Simulation summary

Formula & Space group & System & Theory & Remark & Result \\
\hline
Mg2Ta2IBr7 & Cm & - & rVV10 & - & density of states within about 0.4 eV of the Fermi level 0.401 states/eV per atom \\
SrMnIrAs2 & F222 & - & HSE06 & doubtful: it relaxed to a cell whose proportions differ from the given one's by over 8% & density of states within about 0.4 eV of the Fermi level 0.307 states/eV per atom; largest spin moment on one atom 4.057 μB \\
La3SbBiAs & C2/c & at 1 gigapascals & optB88-vdW & - & density of states within about 0.4 eV of the Fermi level 0.192 states/eV per atom \\
HfNi2Ga & Immm & - & r2SCAN & - & density of states within about 0.4 eV of the Fermi level 0.623 states/eV per atom; highest zone-centre vibration of the computed cell 205.2 cm⁻¹ \\
Mo2Sn2PtS10 & P-3m1 & - & PBEsol & - & density of states within about 0.4 eV of the Fermi level 0.275 states/eV per atom; largest spin moment on one atom 0.000 μB \\
AlB2-type TiB2 & P6/mmm & - & LDA & - & density of states within about 0.4 eV of the Fermi level 0.134 states/eV per atom \\
MoIrPt8 & P4/m & - & WC & - & density of states within about 0.4 eV of the Fermi level 0.988 states/eV per atom \\
rock-salt InP & - & - & TM & doubtful & density of states within about 0.4 eV of the Fermi level 0.496 states/eV per atom \\
Ta2VAlN2 & P4/nmm & - & LDA & - & density of states within about 0.4 eV of the Fermi level 0.418 states/eV per atom \\
Ni6SnSb & P-6m2 & - & r2SCAN+rVV10 & - & density of states within about 0.4 eV of the Fermi level 0.742 states/eV per atom \\
Sn2S3Te & Pmn21 & - & rVV10 & - & density of states within about 0.4 eV of the Fermi level 0.221 states/eV per atom; highest zone-centre vibration of the computed cell 294.1 cm⁻¹ \\
VTaCN & P31m & - & LAK & - & density of states within about 0.4 eV of the Fermi level 0.401 states/eV per atom \\